1. low-density non-crystalline InGaZnO₄ (mass density 4.75 g/cm³), Ga atom (bonded to 5 O at 1.90 to 2.17 Å), defect-free, quenched sample 5: r2SCAN with semicore states (remark: such values missed their lab check; a learned potential made the glass) NQCC C_Q for Ga-71 -17.2 MHz